Simulation summary

- TiIr3(111) on top of HfB2(0001): r2SCAN+rVV10 work of interfacial separation 5.92 J/m², minimum interfacial distance 2.72 Å, ΔΦ (TiIr3 relative to HfB2) 0.30 eV